Simulation summary

CoSi2 in Fm-3m, cleavage through a sheet of Se on Si sites in the (111) plane, fluorite-type structure, 2.05 Se per nm² or 1 per 4 primitive cells of the plane, neutral cell, cut between atomic planes 1.53 Å apart, with Si outermost on both sides by r²SCAN+rVV10 on r²SCAN geometries (remark: not checked against measurements) -> change in relaxed ideal work of fracture per Se atom (energy at the new surface minus that in the bulk, negative if embrittling) -2.33 eV, relative change in relaxed work of separation with respect to the pure crystal -19.9 %, ideal work of separation to form two relaxed surfaces 3.08 J/m^2